SCAN gives RbKCs2TeSe5 in Cm (remark: doubtful: it includes the strain energy of another functional's geometry) a ΔH_mix relative to Cs2KRbTe6 (Cm) and Cs2KRbSe6 (Cm) of -27.35 meV per atom.